Compound; Space group; Method; N 2p orbital occupancy per atom; Occupied N 2p band centre relative to the VBM [eV]; S 3p orbital occupancy per atom; Occupied S 3p band centre relative to the VBM [eV]
C15H12N4O4S; P-1; r2SCAN+rVV10; 3.1; -5.53; 3.7; -3.93